* ordered TiS₀.₅Se₁.₅ [P3m1]: LDA density of states N(E) averaged over approximately EF ± 0.2 eV 0.306 states/eV per atom, Hill shear modulus 32.28 GPa, Hill Young's modulus EH 78.76 GPa, elastic stiffness c11 136.2 GPa, elastic stiffness c12 31.94 GPa, elastic stiffness c13 17.49 GPa
* half-Heusler BiPtY, +1.6% uniaxial deformation along [001]: PW91 strain-induced change in total energy 1.999 meV/atom, longitudinal stress in uniaxial tension (+) or compression (−) 1.586 GPa
* In5Al2PAs6 [Imm2], -1.5% biaxial strain in the (001) plane: PET-OMat-S+D3(BJ) (machine-learned potential) strain-induced change in total energy 3.021 meV/atom, direction-averaged in-plane stress σip (positive for tension) -1.248 GPa
* AlI₂Ti₅ [I4/mmm], -2% uniaxial deformation along [001]: LDA volume per atom 20.5 Å³ per atom
* fcc Ag, +1% uniaxial deformation along [001]: r2SCAN density of states N(E) averaged over approximately EF ± 0.2 eV 0.262 states/eV per atom, mean magnitude of the group velocity on the Fermi surface 14.63 10⁵ m/s
* BaSrZr2O6 [R3m]: PBEsol volume per atom 14.4 Å³ per atom
* HfO₉Pb₃Zr₂ [P3m1]: LAK volume per atom 15.0 Å³ per atom
* CoMnSb₆ [C2/m]: PET-OMat-S (machine-learned potential) Hill shear modulus 45.09 GPa, Hill Young's modulus EH 108.9 GPa, VRH Poisson's ratio 0.207, polycrystalline longitudinal sound velocity 4.151 km/s, transverse elastic wave velocity in the polycrystal 2.521 km/s, elastic Debye temperature θD 284.8 K
* ordered InAl₀.₅Ga₀.₅O₃ [R3], shear strain of +0.75% between the [1-100] and [0001] directions: PBEsol (remark: doubtful) reciprocal of the direction-averaged inverse hole effective mass 1.664 m0
* Ba₂O₆SnZr [Fm-3m], shear strain of +1.2% between the [001] and [110] directions: PBEsol (remark: without LO-TO splitting) highest-frequency Γ mode without LO–TO splitting 770 cm-1
* ordered In₀.₅Ga₀.₅As₀.₅Sb₀.₅ [Pm], under biaxial strain of -1.5% in the (010) plane: PET-MAD-S 1.6 (machine-learned potential) volume per atom 28.1 Å³ per atom
* O₈Sn₃Ti [Pmmm]: PBEsol enthalpy of formation -1.84 eV/atom
* Ni₃PtSi₄ [R3], -4.5% equibiaxial strain in (0001), other strain components zero: PBE density of states N(E) averaged over approximately EF ± 0.2 eV 0.373 states/eV per atom, strain-induced change in total energy 68.49 meV/atom, direction-averaged in-plane stress σip (positive for tension) -21.84 GPa
* C₅Mo₂NbTa₂ [I4/mmm], under biaxial strain of -2% in the (001) plane: PBE density of states N(E) averaged over approximately EF ± 0.2 eV 0.361 states/eV per atom, strain-induced change in total energy 23.70 meV/atom, direction-averaged in-plane stress σip (positive for tension) -17.98 GPa
* C₂SiTi [P3m1]: PET-OMat-S+D3(BJ) (machine-learned potential) (remark: without LO-TO splitting) highest-frequency Γ mode without LO–TO splitting 831 cm-1
* GePb₄Se₃Te₂ [Cm], at the lattice parameters of Pb₄SnSe₃Te₂: PBE reciprocal of the direction-averaged inverse hole effective mass 0.206 m0